First-principles data

formula  system  theory  remark  segregation energy from a substitutional site in bulk Cu (negative if bound) [eV]
Ni at the Σ5 (001) twist grain boundary in fcc Cu  substituting on the most compressed Cu site, one solute atom per 0.64 nm²  r2SCAN meta-GGA  this method missed its lab check  0.02